According to rMS-RPBEl, MgAgP (space group P4/nmm) has a volume of 18 Å³ per atom.
According to PET-OMat-S (machine-learned potential), HfGe2SiO8 (space group I-4m2) has a volume of 11 Å³ per atom.
According to HSE06 hybrid DFT, BaMgPdCd (space group R3m) has a volume of 29 Å³ per atom.
According to DFT-LDA, W3Fe5 (space group P4/mmm) (at 4.5 GPa) has a volume of 12 Å³ per atom.
At the N12 level, β-RbSiH3 shows a volume of 18 Å³ per atom.
At the WC level, ordered Mg0.5Hg0.5Se (space group P-4m2) (+2.4% biaxial strain in the (001) plane) shows a volume of 28 Å³ per atom.
At the r²SCAN+D4 level, Ba3Au2Zn2As4 (space group P-3m1) (-1.5% uniaxial strain along [1-100]) shows a volume of 26 Å³ per atom.
According to MS-B86bl, Mn2RhGe (space group P4/mmm) has a volume of 14 Å³ per atom.
At the BEEF-vdW level, Fe2SnPb (space group Imm2) shows a volume of 20 Å³ per atom.
According to r2SCAN meta-GGA, LaPt2Zn3 (space group P6/mmm) has a volume of 18 Å³ per atom.
According to PET-OMAD-S (machine-learned potential), Ag3AsSe4 (space group P-43m) (-1.6% biaxial strain in the (111) plane) has a volume of 25 Å³ per atom.
At the PET-OMAD-S (machine-learned potential) level, ordered Ga0.5Al0.5N (space group R-3m) shows a volume of 9 Å³ per atom.